Computed values

Q: What does DFT-r2SCAN give for rubidium ruthenate(VI) (space group #62)?
A: The band gap pressure coefficient is -6.8 meV/GPa, the computed slope of E$_{g}$ versus the natural logarithm of volume is 0.16 eV, the computed change in the smallest direct energy gap per unit volumetric strain is 0.14 eV, the log-log slope of magnetic moment versus volume is 0.04 and the inverse volume compressibility is 24.2 GPa.